Q: What does r2SCAN meta-GGA give for La2HfZrP4 (lanthanum hafnium zirconium phosphide) in No. 10?
A: The interband ε_2 at 3 eV is 9.6 and the interband ε_2 at 5 eV is 10.

Q: What does r2SCAN meta-GGA give for the Sr-Pt-Ag compound Sr4Pt3Ag in No. 25?
A: The interband ε_2 at 3 eV is 9.4 and the interband ε_2 at 5 eV is 4.3.

Task: estimate the r2SCAN meta-GGA result for Sc4CuC2Sb in No. 187.
Answer: interband ε_2 at 0.5 eV 34, interband ε_2 at 0.75 eV 27, interband ε_2 at 1 eV 18, interband ε_2 at 1.25 eV 17, interband ε_2 at 1.5 eV 12 and interband ε_2 at 2 eV 15

Task: estimate the r2SCAN meta-GGA result for Sc2Ru5B4 (scandium ruthenium boride) in No. 55.
Answer: interband ε_2 at 3 eV 23 and interband ε_2 at 5 eV 15

Q: What does r2SCAN meta-GGA give for InCr2S4 (indium chromium sulfide) in No. 227?
A: The interband ε_2 at 0.5 eV is 24, the interband ε_2 at 0.75 eV is 17, the interband ε_2 at 1 eV is 4.1, the interband ε_2 at 1.25 eV is 1.1, the interband ε_2 at 1.5 eV is 0.64 and the interband ε_2 at 2 eV is 2.4.

Task: estimate the r2SCAN meta-GGA result for the La-Ir-Pd-Au compound La8Ir3PdAu4 in No. 166.
Answer: interband ε_2 at 3 eV 13 and interband ε_2 at 5 eV 7.2

Q: What does r2SCAN meta-GGA give for Y3TaPt12 in P4/mmm?
A: The interband ε_2 at 0.5 eV is 16, the interband ε_2 at 0.75 eV is 14, the interband ε_2 at 1 eV is 17, the interband ε_2 at 1.25 eV is 26, the interband ε_2 at 1.5 eV is 22 and the interband ε_2 at 2 eV is 32.

Q: What does r2SCAN meta-GGA give for the Ca-Y-Ag compound Ca2YAg in No. 99?
A: The interband ε_2 at 3 eV is 3.4 and the interband ε_2 at 5 eV is 3.4.